First-principles data

* NH3/Rh(111) adsorption system: rev-vdW-DF2 (remark: this method missed its lab check on binding energies) ΔG_ads (harmonic approximation, 200 °C, 10 Pa) 0.00 eV, ΔG_ads (harmonic approximation, 300 °C, 10 Pa) 0.22 eV, ΔG_ads (harmonic approximation, 400 °C, 10 Pa) 0.43 eV
* CH3NC(CH3)NCH2/Ni(111) adsorption system: RPBE//rev-vdW-DF2 (remark: the same calculation in rev-vdW-DF2 missed its lab check on binding energies) ΔG_ads (harmonic approximation, 200 °C, 10 Pa) 0.45 eV, ΔG_ads (harmonic approximation, 300 °C, 10 Pa) 0.74 eV, ΔG_ads (harmonic approximation, 400 °C, 10 Pa) 1.03 eV
* EtCpH adsorbed on Ir(111), EtCpH: 1-ethylcyclopentadiene: rev-vdW-DF2 (remark: this method missed its lab check on binding energies) ΔG_ads (harmonic approximation, 200 °C, 10 Pa) -1.07 eV, ΔG_ads (harmonic approximation, 300 °C, 10 Pa) -0.76 eV, ΔG_ads (harmonic approximation, 400 °C, 10 Pa) -0.45 eV
* adsorbed SiF3N(CH3)2 on silicon-terminated MoSi2(10-11) (hexagonal polymorph): rev-vdW-DF2 (remark: this method missed its lab check on binding energies) ΔG_ads (harmonic approximation, 200 °C, 10 Pa) 0.78 eV, ΔG_ads (harmonic approximation, 300 °C, 10 Pa) 1.03 eV, ΔG_ads (harmonic approximation, 400 °C, 10 Pa) 1.28 eV
* Ru(CH2CHCHCH2)(CO)3/Ru(0001) adsorption system: optB88-vdW//rev-vdW-DF2 (remark: the same calculation in rev-vdW-DF2 missed its lab check on binding energies) ΔG_ads (harmonic approximation, 200 °C, 10 Pa) -2.58 eV, ΔG_ads (harmonic approximation, 300 °C, 10 Pa) -2.26 eV, ΔG_ads (harmonic approximation, 400 °C, 10 Pa) -1.95 eV
* HCHO adsorbed on Al-terminated γ-TiAl(110): r²SCAN+rVV10//rev-vdW-DF2 (remark: the same calculation in rev-vdW-DF2 missed its lab check on binding energies; the slab's lower magnetic state isn't used) ΔG_ads (harmonic approximation, 200 °C, 10 Pa) -0.94 eV, ΔG_ads (harmonic approximation, 300 °C, 10 Pa) -0.67 eV, ΔG_ads (harmonic approximation, 400 °C, 10 Pa) -0.41 eV
* cyclo[CH(CH2CH3)CH2CH2CH2CH2] adsorbate on the Al-terminated (100) surface of RuAl: r²SCAN+rVV10//rev-vdW-DF2 (remark: the same calculation in rev-vdW-DF2 missed its lab check on binding energies) ΔG_ads (harmonic approximation, 200 °C, 10 Pa) 0.66 eV, ΔG_ads (harmonic approximation, 300 °C, 10 Pa) 0.91 eV, ΔG_ads (harmonic approximation, 400 °C, 10 Pa) 1.16 eV
* SiCl3N(CH3)2 adsorbed on Ru/Si-terminated CsCl-type RuSi(110): rev-vdW-DF2 (remark: this method missed its lab check on binding energies) ΔG_ads (harmonic approximation, 200 °C, 10 Pa) 0.61 eV, ΔG_ads (harmonic approximation, 300 °C, 10 Pa) 0.87 eV, ΔG_ads (harmonic approximation, 400 °C, 10 Pa) 1.14 eV
* Al(Me-amd)(CH3)2 adsorbed on Al-terminated θ-CuAl2(001), Me-amd: N,N'-dimethylacetamidinate: r²SCAN+rVV10//rev-vdW-DF2 (remark: the same calculation in rev-vdW-DF2 missed its lab check on binding energies; some starts fell apart, so it may be short-lived) ΔG_ads (harmonic approximation, 200 °C, 10 Pa) -0.27 eV, ΔG_ads (harmonic approximation, 300 °C, 10 Pa) 0.08 eV, ΔG_ads (harmonic approximation, 400 °C, 10 Pa) 0.44 eV
* N2 adsorbed on Co/Si-terminated CoSi(100): r²SCAN+rVV10//rev-vdW-DF2 (remark: the same calculation in rev-vdW-DF2 missed its lab check on binding energies; the slab's lower magnetic state isn't used) ΔG_ads (harmonic approximation, 200 °C, 10 Pa) 0.01 eV, ΔG_ads (harmonic approximation, 300 °C, 10 Pa) 0.23 eV, ΔG_ads (harmonic approximation, 400 °C, 10 Pa) 0.45 eV
* NO adsorbate on (021)-oriented C49 TiSi2 terminated by its Si plane (lattice constants a < c < b): optB88-vdW//rev-vdW-DF2 (remark: the same calculation in rev-vdW-DF2 missed its lab check on binding energies; the surface itself rearranges) ΔG_ads (harmonic approximation, 200 °C, 10 Pa) -1.54 eV, ΔG_ads (harmonic approximation, 300 °C, 10 Pa) -1.28 eV, ΔG_ads (harmonic approximation, 400 °C, 10 Pa) -1.03 eV
* adsorbed CH2CHNCH2 on Si-terminated NiSi2(111): RPBE//rev-vdW-DF2 (remark: the same calculation in rev-vdW-DF2 missed its lab check on binding energies) ΔG_ads (harmonic approximation, 200 °C, 10 Pa) 0.40 eV, ΔG_ads (harmonic approximation, 300 °C, 10 Pa) 0.69 eV, ΔG_ads (harmonic approximation, 400 °C, 10 Pa) 0.98 eV
* MoOF3/Mo(321) adsorption system: RPBE//rev-vdW-DF2 (remark: the same calculation in rev-vdW-DF2 missed its lab check on binding energies) ΔG_ads (harmonic approximation, 200 °C, 10 Pa) -1.97 eV, ΔG_ads (harmonic approximation, 300 °C, 10 Pa) -1.65 eV, ΔG_ads (harmonic approximation, 400 °C, 10 Pa) -1.33 eV
* Al(C2H5)2Cp adsorbed on Al-terminated Al3Ti(110): optB88-vdW//rev-vdW-DF2 (remark: the same calculation in rev-vdW-DF2 missed its lab check on binding energies) ΔG_ads (harmonic approximation, 200 °C, 10 Pa) 0.32 eV, ΔG_ads (harmonic approximation, 300 °C, 10 Pa) 0.62 eV, ΔG_ads (harmonic approximation, 400 °C, 10 Pa) 0.91 eV
* CH2NH* on the Ni-terminated δ-Ni2Si(100) surface (axes b < a < c): r²SCAN+rVV10//rev-vdW-DF2 (remark: the same calculation in rev-vdW-DF2 missed its lab check on binding energies) ΔG_ads (harmonic approximation, 200 °C, 10 Pa) -0.46 eV, ΔG_ads (harmonic approximation, 300 °C, 10 Pa) -0.19 eV, ΔG_ads (harmonic approximation, 400 °C, 10 Pa) 0.07 eV
* SiCl(CH3)3/W(110) adsorption system: r²SCAN+rVV10//rev-vdW-DF2 (remark: the same calculation in rev-vdW-DF2 missed its lab check on binding energies) ΔG_ads (harmonic approximation, 200 °C, 10 Pa) 0.39 eV, ΔG_ads (harmonic approximation, 300 °C, 10 Pa) 0.62 eV, ΔG_ads (harmonic approximation, 400 °C, 10 Pa) 0.85 eV
* Cu(P(CH3)3)Cp adsorbed on Cu(111): r²SCAN+rVV10//rev-vdW-DF2 (remark: the same calculation in rev-vdW-DF2 missed its lab check on binding energies) ΔG_ads (harmonic approximation, 200 °C, 10 Pa) -0.18 eV, ΔG_ads (harmonic approximation, 300 °C, 10 Pa) 0.09 eV, ΔG_ads (harmonic approximation, 400 °C, 10 Pa) 0.36 eV
* (CH3)3CNH2/Co(0001) adsorption system: r²SCAN+rVV10//rev-vdW-DF2 (remark: the same calculation in rev-vdW-DF2 missed its lab check on binding energies) ΔG_ads (harmonic approximation, 200 °C, 10 Pa) 0.03 eV, ΔG_ads (harmonic approximation, 300 °C, 10 Pa) 0.29 eV, ΔG_ads (harmonic approximation, 400 °C, 10 Pa) 0.55 eV
* Al(CH3CH(CH2)CH3)F2(ads) on Al3Ta(110) with outermost Al layer: optB88-vdW//rev-vdW-DF2 (remark: the same calculation in rev-vdW-DF2 missed its lab check on binding energies) ΔG_ads (harmonic approximation, 200 °C, 10 Pa) -0.90 eV, ΔG_ads (harmonic approximation, 300 °C, 10 Pa) -0.61 eV, ΔG_ads (harmonic approximation, 400 °C, 10 Pa) -0.32 eV
* adsorbed SiCl4 on Si-terminated Mo3Si(110): rev-vdW-DF2 (remark: this method missed its lab check on binding energies) ΔG_ads (harmonic approximation, 200 °C, 10 Pa) 0.74 eV, ΔG_ads (harmonic approximation, 300 °C, 10 Pa) 0.97 eV, ΔG_ads (harmonic approximation, 400 °C, 10 Pa) 1.20 eV
* CH3 on Si-terminated RhSi(011) (MnP prototype, axes b < a < c): RPBE//rev-vdW-DF2 (remark: the same calculation in rev-vdW-DF2 missed its lab check on binding energies) ΔG_ads (harmonic approximation, 200 °C, 10 Pa) -1.04 eV, ΔG_ads (harmonic approximation, 300 °C, 10 Pa) -0.81 eV, ΔG_ads (harmonic approximation, 400 °C, 10 Pa) -0.58 eV
* WCl6 on tetragonal WSi2(112) with Si termination: rev-vdW-DF2 (remark: this method missed its lab check on binding energies; some starts fell apart, so it may be short-lived) ΔG_ads (harmonic approximation, 200 °C, 10 Pa) -1.05 eV, ΔG_ads (harmonic approximation, 300 °C, 10 Pa) -0.82 eV, ΔG_ads (harmonic approximation, 400 °C, 10 Pa) -0.58 eV
* CoCl2 adsorbed on Co/Si-terminated CoSi2(110): r²SCAN+rVV10//rev-vdW-DF2 (remark: the same calculation in rev-vdW-DF2 missed its lab check on binding energies) ΔG_ads (harmonic approximation, 200 °C, 10 Pa) -1.56 eV, ΔG_ads (harmonic approximation, 300 °C, 10 Pa) -1.28 eV, ΔG_ads (harmonic approximation, 400 °C, 10 Pa) -1.00 eV
* Al(acac)(CH3)2 adspecies on the (110) surface of Al/Co-terminated CoAl, acac: acetylacetonate: optB88-vdW//rev-vdW-DF2 (remark: the same calculation in rev-vdW-DF2 missed its lab check on binding energies) ΔG_ads (harmonic approximation, 200 °C, 10 Pa) -0.16 eV, ΔG_ads (harmonic approximation, 300 °C, 10 Pa) 0.20 eV, ΔG_ads (harmonic approximation, 400 °C, 10 Pa) 0.56 eV
* IrF4 adsorbed on Si-terminated IrSi(011) (axes b < a < c): RPBE//rev-vdW-DF2 (remark: the same calculation in rev-vdW-DF2 missed its lab check on binding energies; some starts fell apart, so it may be short-lived) ΔG_ads (harmonic approximation, 200 °C, 10 Pa) -1.84 eV, ΔG_ads (harmonic approximation, 300 °C, 10 Pa) -1.57 eV, ΔG_ads (harmonic approximation, 400 °C, 10 Pa) -1.30 eV
* NiF2 adsorbed on Ni/Si-terminated NiSi(010) (axes b < a < c): optB88-vdW//rev-vdW-DF2 (remark: the same calculation in rev-vdW-DF2 missed its lab check on binding energies; some starts fell apart, so it may be short-lived) ΔG_ads (harmonic approximation, 200 °C, 10 Pa) -2.01 eV, ΔG_ads (harmonic approximation, 300 °C, 10 Pa) -1.76 eV, ΔG_ads (harmonic approximation, 400 °C, 10 Pa) -1.50 eV
* CH3OH/Pt(111) adsorption system: r²SCAN+rVV10//rev-vdW-DF2 (remark: the same calculation in rev-vdW-DF2 missed its lab check on binding energies) ΔG_ads (harmonic approximation, 200 °C, 10 Pa) 0.43 eV, ΔG_ads (harmonic approximation, 300 °C, 10 Pa) 0.65 eV, ΔG_ads (harmonic approximation, 400 °C, 10 Pa) 0.88 eV
* NH3 adsorbed on Si-terminated Mo5Si3(110): RPBE//rev-vdW-DF2 (remark: the same calculation in rev-vdW-DF2 missed its lab check on binding energies) ΔG_ads (harmonic approximation, 200 °C, 10 Pa) 0.71 eV, ΔG_ads (harmonic approximation, 300 °C, 10 Pa) 0.93 eV, ΔG_ads (harmonic approximation, 400 °C, 10 Pa) 1.15 eV
* Al(EtCp)(CH3)2 adsorbed on Al/Ir-terminated IrAl(110): r²SCAN+rVV10//rev-vdW-DF2 (remark: the same calculation in rev-vdW-DF2 missed its lab check on binding energies) ΔG_ads (harmonic approximation, 200 °C, 10 Pa) -2.04 eV, ΔG_ads (harmonic approximation, 300 °C, 10 Pa) -1.68 eV, ΔG_ads (harmonic approximation, 400 °C, 10 Pa) -1.33 eV
* SiI2 adsorbed on Si-terminated PtSi(011) (axes b < a < c): rev-vdW-DF2 (remark: this method missed its lab check on binding energies) ΔG_ads (harmonic approximation, 200 °C, 10 Pa) -0.95 eV, ΔG_ads (harmonic approximation, 300 °C, 10 Pa) -0.68 eV, ΔG_ads (harmonic approximation, 400 °C, 10 Pa) -0.41 eV
* SiHBr3 adsorbed on Si-terminated TiSi(210) (axes b < c < a): rev-vdW-DF2 (remark: this method missed its lab check on binding energies; some starts fell apart, so it may be short-lived) ΔG_ads (harmonic approximation, 200 °C, 10 Pa) -0.52 eV, ΔG_ads (harmonic approximation, 300 °C, 10 Pa) -0.26 eV, ΔG_ads (harmonic approximation, 400 °C, 10 Pa) 0.00 eV
* CH3CHCH2 adsorbed on N-terminated ε-TaN(10-11): r²SCAN+rVV10//rev-vdW-DF2 (remark: the same calculation in rev-vdW-DF2 missed its lab check on binding energies) ΔG_ads (harmonic approximation, 200 °C, 10 Pa) -1.04 eV, ΔG_ads (harmonic approximation, 300 °C, 10 Pa) -0.76 eV, ΔG_ads (harmonic approximation, 400 °C, 10 Pa) -0.48 eV